Simulation summary

PBEsol gives cadmium gallium selenide (Aem2, No. 39) a ΔHf of -0.57 eV/atom.